Formula & Case & Functional & Remark & Result \\
\hline
O2 on 1 ML H-capped 4H-SiC(0001) (one H atop each top Si) & intact molecule, surface coverage 1.02 nm^-2 & rev-vdW-DF2//r²SCAN+rVV10 & not checked against measurements; at best metastable, as a reacted form is lower in r2SCAN+rVV10 & energy of adsorption, negative when adsorption is favorable -0.07 eV \\
clean monoclinic HfO2(001) surface & surface Hf atom (bonded to 4 O, and to O of the adsorbate; 0.8 Å below the adsorbate-free surface's top heavy atom) beside intact adsorbed acetylacetone (enol), at a coverage of 0.95/nm² & PBEsol ΔSCF on r²SCAN+rVV10 geometries & its lab check passed, but had no case like this; the surface is metastable, as it has a lower form; at best metastable, as a reacted form is lower; a bond of the surface opens; less sure for a transition metal in a compound & ΔBE(Hf 4f7/2) vs. the substrate peak -0.22 eV \\
NF3 adsorbed on silicon (100)-(2×1) terminated with one Cl per dimer atom & coverage 0.85 per nm², reacted: split into N (on Si) and 3 × F (on Si), 3 F-N bonds opened & ωB97M-V//r²SCAN+rVV10 & not checked against measurements; other products may be lower & ΔE_ads, reactive, from the gas phase (exothermic < 0) -9.94 eV \\
V grown pseudomorphically on Re(0001) & - & r²SCAN+rVV10 & - & algebraically smaller principal coherency strain vs the film's own bcc (110) (tensile positive, compressive negative) -7.5 %; maximum principal misfit strain against its own bcc (110) plane (positive in tension) 13.3 %; biaxial misfit strain relative to fcc (111) at equal atomic volume (tensile positive) 3.8 % \\